| Formula | Space group | Method | Result | observed |
|---|---|---|---|---|
| aragonite-type PbCO3 | - | r²SCAN | calculated minimum direct band gap 3.90 eV; calculated fundamental gap including spin–orbit effects 3.55 eV | band gap 4.4 eV |
| LaYCu2O4 | P-3m1, no. 164 | r²SCAN | calculated minimum direct band gap 2.90 eV | - |